{"compound": "tetragonal PbTiO₃", "measured": "a = 3.904, c = 4.15 Å (tetragonal perovskite, 298 K)", "method": "r2SCAN", "remark": "doubtful: two programs disagree under PBEsol", "cell length c [Å]": 4.486}